Computed values

Q: What does PBEsol give for a neutral O interstitial in HCrO2 (Cc) (32-atom cell, from the pure elements) (remark: doubtful: it relaxed to a cell whose proportions differ from the given one's by over 8%)?
A: The energy of formation is 3.09 eV.